Computed values

Q: What does HSE06 hybrid DFT give for interstitial O near the SiO2/Al0.25Ga0.75N interfaces on both polar faces (2.4 Å into the Al0.25Ga0.75N from interface 2, the N face, (000-1), of Al0.25Ga0.75N against SiO2, bonded to 2 Al + 2 Ga at charge +2, bonded to 2 Al + 1 Ga at charge -2) (remark: one site in one model; the defect moves or rebonds away from this site; its depth differs with its charge; this method missed its lab check)?
A: The isotropic hyperfine coupling constant A_iso of the 14N nucleus with the most spin density, charge state +1 is 26.8 MHz.